ScInGa2O6 (space group R3)
functional: HSE06
calculated bandgap energy: 4.16 eV

rhombohedral In2O3
functional: HSE06@PBE
calculated bandgap energy: 2.63 eV
experiment: band gap 3.0 eV (corundum type, approximate)

ordered Zn0.5Hg0.5I2 (space group P-4m2, no. 115)
functional: HSE06@PBE
calculated bandgap energy: 2.49 eV

ZnCd2Te3 (space group I-4m2, no. 119)
functional: PBE+D3(BJ)
calculated bandgap energy: 0.84 eV